First-principles data

At the r²SCAN+rVV10 level, an MFM capacitor at 0 V (ferroelectric: Pca21 ZrO₂ (111), both electrodes: V-terminated VN (111)) (film of 6 cation layers, rocksalt VN strained to the film lattice, monodomain with sharp interfaces, P relative to cubic fluorite, layers numbered from one interface to the other in the direction of P) (remark: not checked against measurements; the electrode is strained by up to 6.5%; an electrode reconstructed; the film became distorted at an interface) shows a plane-resolved DOS at E = E_F in cation plane no. 1 of 0.14 per eV per cation, a plane-resolved DOS at E = E_F in cation plane no. 2 of 0.010 per eV per cation, a plane-resolved DOS at E = E_F in cation plane no. 3 of 0.00075 per eV per cation, a plane-resolved DOS at E = E_F in cation plane no. 4 of 0.00032 per eV per cation, a plane-resolved DOS at E = E_F in cation plane no. 5 of 0.0055 per eV per cation and a plane-resolved DOS at E = E_F in cation plane no. 6 of 0.090 per eV per cation.
According to r²SCAN+rVV10, a shorted capacitor of tetragonal (P4mm) PbTiO3 (001) between Rh(001) electrodes (17 cation planes thick, ending in PbO, fcc Rh strained to fit the film, abrupt single-domain model, planes counted from the interface that the polarization points away from) (remark: not checked against measurements) has a plane-resolved DOS at E = E_F in cation plane no. 1 of 0.19 per eV per cation, a plane-resolved DOS at E = E_F in cation plane no. 2 of 0.039 per eV per cation, a plane-resolved DOS at E = E_F in cation plane no. 3 of 0.0063 per eV per cation, a plane-resolved DOS at E = E_F in cation plane no. 4 of 0.0011 per eV per cation, a plane-resolved DOS at E = E_F in cation plane no. 5 of 0.00022 per eV per cation and a plane-resolved DOS at E = E_F in cation plane no. 6 of 4.1e-05 per eV per cation.